Computed values

Calculations on BHf3P2Ru3 (#189) with hybrid DFT (HSE06) yield a D(E) averaged from about 0.2 eV below to about 0.2 eV above EF of 0.300 states/eV per atom.
With OFR2, we obtain for In5Mg3Ni4 (#215) a ΔHf of -0.14 eV/atom.
Calculations on Li3Na3Po2Te (#44) with PBEsol+D3(BJ) yield an average volume per atom of 27.3 Å³/atom.
Calculations on Fe3PbSn2 (#191) with optPBE-vdW (remark: not the ground state) yield a D(E) averaged from about 0.2 eV below to about 0.2 eV above EF of 0.774 states/eV per atom, a spin polarisation near the Fermi level of -17.06 % and a largest atomic spin magnetic moment of 2.125 μ_B.
Calculations on CN5Ta6 (#38) with hybrid DFT (HSE06) yield a ΔHf of -1.18 eV/atom.
Calculations on Ca2Ir2SiZn (#99) with PET-MAD-S 1.6 (machine-learned potential) yield an elastic constant C44 of 29.83 GPa, a Voigt-Reuss-Hill Poisson ratio ν_VRH of 0.190, a polycrystalline P-wave velocity of 3.623 km/s, a transverse elastic wave velocity in the polycrystal of 2.242 km/s and a Debye temperature ΘD from the average sound velocity of 267.3 K.
Calculations on KNaRbIrH6 (F-43m) with DFT (r2SCAN) yield an electron effective mass m* of 0.46 mₑ.
With DFT (r2SCAN), we obtain for Au2MgYZn2 (#164) an a-axis lattice constant of 4.462 Å, a cell length c of 6.577 Å, a ρ_calc of 9.341 g cm⁻³ and a ⟨dNN⟩ of 2.728 Å.
With mBJ, we obtain for AgAlTe4Zn2 (#121) a calculated direct band gap of 2.088 eV.
Calculations on Ga2Se4Sr (#97) with DFT (r2SCAN) yield an average volume per atom of 27.1 Å³/atom.
Calculations on C3NZr4 (#123) with DFT (r2SCAN) yield a phonon-limited basal-plane resistivity at 300 K of 16.90 uOhm cm, a phonon-limited resistivity along the c axis at 300 K of 22.64 uOhm cm, an EPC constant λ of 0.387 and a 300 K electron mean free path of 10.64 nm.
With DFT (PBEsol), we obtain for AuLaPtZn (#160) a frequency of the lowest Γ-point optical mode (negative values denote imaginary frequencies) of 78.27 1/cm, a phonon-limited basal-plane resistivity at 300 K of 12.88 uOhm cm, a phonon-limited resistivity along the c axis at 300 K of 27.30 uOhm cm, an EPC constant λ of 0.318 and a 300 K electron mean free path of 9.921 nm.
Calculations on quaternary Heusler MnCoNiSn (F-43m) with WC yield a D(E) averaged from about 0.2 eV below to about 0.2 eV above EF of 0.884 states/eV per atom, an average Fermi velocity of 3.187 10⁵ m/s, a spin polarisation near the Fermi level of -45.97 % and a largest atomic spin magnetic moment of 3.250 μ_B.
With hybrid DFT (HSE06), we obtain for MgSnTe4Zn2 (#82) a calculated band gap of 1.24 eV.
With DFT (LDA), we obtain for NbSi2V2 (#127) a D(E) averaged from about 0.2 eV below to about 0.2 eV above EF of 0.855 states/eV per atom.
With MGGAC, we obtain for Ge2SnV (#26) (on the lattice of SnSiGe2) a net magnetic moment μ of 0.46 μB/atom.